Task: estimate the r2SCAN result for oxygen-deficient ferroelectric o-phase HfO2 (Pca2_1), uncompensated, O-site vacancy fraction 1.56% (monodomain (001) film under 0% biaxial epitaxial strain, Hf32O63 cell, long axis along 1, polarization (relative to fluorite) along 3) (remark: not checked against measurements).
Answer: elastic constant C44 97 GPa, elastic constant C55 94 GPa and elastic constant C66 137 GPa

Task: estimate the scalar-relativistic r²SCAN result for the isolated neutral Zr–Tl diatomic system (state: lowest found, ratio: interaction energy / unscreened nuclear repulsion energy) (remark: not checked against measurements).
Answer: screening function (0.35 Å apart) 0.0816, screening function (0.4 Å apart) 0.0643, screening function (0.45 Å apart) 0.0506, screening function (0.5 Å apart) 0.0401, screening function (0.6 Å apart) 0.0264 and screening function (0.7 Å apart) 0.0181

Q: What does HSE06-D3//r²SCAN+rVV10 give for HCOOH adsorbed on Si(100)-(2×1), with one OH and one H on each dimer, and every OH on the same side of the row (coverage 0.85 per nm², reacted: 1 of its O on 1 Si, its C on 1 Si, inserted into a surface bond, and in the surface 1 Si-Si bond opened) (remark: not checked against measurements; other products may be lower)?
A: The reactive adsorption energy from the gas (negative if exothermic) is -0.94 eV.

Q: What does r²SCAN + Boltzmann transport with a constant relaxation time give for intermetallic SrPb3 (#221) (r²SCAN geometry) (remark: this method missed its lab check on Hall coefficients for a constant mean free path; the lattice has imaginary phonons at 295 K in one or more functionals)?
A: The ordinary weak-field Hall coefficient at 295 K (negative if electron-like) is -10.4 ×10⁻¹⁰ m³/C.

Q: What does ωB97M-V//ωB97X-D3(BJ) give for gaseous V(SH) (name: (sulfanyl)vanadium)?
A: The V 4s share of the extra electron's orbital in the relaxed anion is 76 %, the share of the extra electron's orbital in the relaxed anion that lies outside the free atoms' occupied shells is 16 % and the root-mean-square radius of the extra electron's orbital in the relaxed anion is 2.6 Å.

Task: estimate the ωB97M-V//ωB97X-D3(BJ) result for the gas-phase ion-pair formation e⁻ + Ge(NHMe)(NEtMe) → Ge(NEtMe)⁻ + NHMe⁺ (rearranged) + e⁻ (remark: not checked against measurements; a ground state's spin is unsure).
Answer: thermochemical threshold energy at 0 K 8.95 eV

Q: What does r²SCAN-D4//ωB97X-D3(BJ) give for gaseous SeHI (name: hydridoiodoselenium) (remark: not checked against measurements; probably a little low, as the bonds to iodine come out too short)?
A: The vertical electron affinity is 0.94 eV and the anion vertical detachment energy is 2.79 eV.

Q: What does PBEsol on HSE06 geometries give for a Si dangling bond (backed by three Si, a centre of the Pb family) (charge +1; 1.1 Å into the Si from the interface; nearest its centre are Si at 0.0 Å, Si at 2.3 Å and Si at 2.3 Å) in a stack of SiO2-covered Si(110) (remark: atoms' shifts narrowly missed their lab check; one small model of the interface)?
A: The initial-state O 1s binding-energy shift caused by the defect (one atom 3.6 Å from the defect's centre) is 0.36 eV, the initial-state Si 2p binding-energy shift caused by the defect (mean over 4 atoms 3.8 Å from the defect's centre) is 0.34 eV and the initial-state Si 2p binding-energy shift caused by the defect (mean over 2 atoms 4.0 Å from the defect's centre) is 0.39 eV.

Task: estimate the detailed balance with unit sticking on optB88-vdW//rev-vdW-DF2 result for the H2 adsorbate on Pt(111) (remark: the same calculation in rev-vdW-DF2 missed its lab check on binding energies).
Answer: log10 of the desorption rate constant in s⁻¹ (200 °C) 11.5, log10 of the desorption rate constant in s⁻¹ (300 °C) 11.5 and log10 of the desorption rate constant in s⁻¹ (400 °C) 11.4

Q: What does r2SCAN give for a W_{Ru} center in ruthenium silicide RuSi (#221)?
A: The relaxation volume (216-site supercell) is 2.4 Å³, the distance from the defect atom to the nearest Si atom is 2.52 Å and the Bader charge of the W defect atom is -0.06 e.

Task: estimate the rev-vdW-DF2 result for an ordered monolayer of the phosphonic acid C12H27O3P (R-PO(OH)2 → RPO3H* + ½ H2, R = dodecyl) on Ir(111) (clean surface) (molecular coverage 3.93 nm⁻², 1 per periodic cell) (remark: not checked against measurements; a thicker slab probably binds a little more strongly).
Answer: reaction energy per molecule (from the uncoated surface and the gas, negative if favourable) -2.25 eV and reaction energy per area (from the uncoated surface and the gas, negative if favourable) -8.8 eV/nm²

Task: estimate the PBE0-D3(BJ) result for the gas-phase reaction Si3H8 + HF → SiH2(SiH3)F + SiH4 (remark: not checked against measurements).
Answer: reaction enthalpy at 298 K -92.0 kJ/mol and reaction entropy at 298 K and 1 bar -1 J/(mol K)

Task: estimate the harmonic transition-state theory on RPBE//rev-vdW-DF2 result for the reaction HiPr-amd* → iPr-amd* + H* on Cu(111) (HiPr-amd: N,N'-diisopropylacetamidine, iPr-amd: N,N'-diisopropylacetamidinate).
Answer: log10 of the backward rate constant in s⁻¹ (300 °C, per site at unit coverages) 6.8 and log10 of the reaction probability per collision from the gas (300 °C) -20.5

Task: estimate the optB88-vdW//rev-vdW-DF2 result for Cl adatom on N/Ti-terminated TiN(100) (remark: the same calculation in rev-vdW-DF2 missed its lab check).
Answer: adsorption energy (negative if bound) -4.01 eV and formation energy (against HCl(g) and H2(g)) -1.81 eV

Q: What does LAK on r²SCAN geometries give for an O atom (neighbours Ga at 1.97 Å (which has 5 O), In at 2.14 Å (4 O), In at 2.24 Å (6 O), In at 2.42 Å (5 O); 4.18 Å from the defect) at an O vacancy holding one H (charge 0; as H on metal; the missing O was bonded to 2 In, 1 Ga and 1 Zn; nearest metals In at 1.6 Å, Ga at 2.3 Å, Zn at 2.3 Å, In at 2.4 Å and Ga at 3.4 Å) in a-InGaZnO4 (cooling rate 3 K/ps) (remark: not checked against measurements; a learned potential made the glass; it may ionize in a larger cell; this form is never the stable one in HSE06)?
A: The isotropic ¹⁷O hyperfine coupling is -41.8 MHz, the principal ¹⁷O hyperfine value (smallest in size) is -33.3 MHz, the principal ¹⁷O hyperfine value (middle in size) is -33.5 MHz and the principal ¹⁷O hyperfine value (largest in size) is -58.6 MHz.

Q: What does r2SCAN give for an O atom (bonded to 2 In, 1 Ga and 1 Zn; 3.17 Å from the defect) at an O vacancy holding one H (charge +1; as H on metal; the missing O was bonded to 2 In and 2 Zn; nearest metals In at 1.9 Å, Zn at 2.5 Å, In at 2.6 Å, Zn at 3.0 Å and Zn at 3.4 Å) in amorphous In-Ga-Zn oxide (In:Ga:Zn = 1:1:2) (remark: not checked against measurements; a learned potential made the glass; without the cell's charged background, about 0.2 eV higher per unit of positive charge; with the core hole its sign may differ)?
A: The initial-state O 1s binding-energy shift (relative to its element's mean in the defect-free film) is 0.48 eV and the initial-state O 1s binding-energy shift (relative to the same atom without the defect) is -0.06 eV.